{"formula": "RhAsTe", "sg": "P2_13", "xc": "DFT (r2SCAN)", "me* [m0]": 1.40}
{"formula": "Mo12AlGe3", "sg": "Pmmm", "xc": "DFT (r2SCAN)", "average net Bader charge per Mo atom [e]": 0.06, "average net Bader charge per Al atom [e]": 1.25, "average net Bader charge per Ge atom [e]": -0.64}